## cubic GaAs, vanadium dopant on a Ga site, q = -1, S = 3/2, approximately C_3v symmetry
HSE06 results
net spin on all the As atoms: 0.04 electrons
net spin on all the Ga atoms: 0.18 electrons
net spin on all the V atoms: 2.78 electrons

## alpha-GaN, Cd dopant on a Ga site complexed with an As dopant on a N site (Cd_Ga–As_N), charge state 0, total spin 1/2, point group approx. Cs
PBEsol on HSE06 geometries results
net spin on all the As atoms: 0.40 electrons
net spin on all the Cd atoms: 0.10 electrons
net spin on all the Ga atoms: 0.06 electrons
net spin on all the N atoms: 0.43 electrons